First-principles data

At the rev-vdW-DF2 level, an adlayer of SiH3 on Mo(111) (1.2 nm² cell) shows a mean energy of formation per adsorbate from SiH4(g) and H2(g) at 0.8 per nm² of -2.60 eV, a mean energy of formation per adsorbate from SiH4(g) and H2(g) at 5.0 per nm² of -2.92 eV and a mean energy of formation per adsorbate from SiH4(g) and H2(g) at 5.8 per nm² of -2.94 eV. At the r²SCAN+rVV10//rev-vdW-DF2 level, an adlayer of EtCp on Ru(10-11) (0.93 nm² cell) (remark: not checked against measurements) shows a mean energy of formation per adsorbate from CH4(g) and H2(g) at 1.1 per nm² of 4.73 eV, a mean energy of formation per adsorbate from CH4(g) and H2(g) at 2.2 per nm² of 5.14 eV and a mean energy of formation per adsorbate from CH4(g) and H2(g) at 3.2 per nm² of 5.58 eV.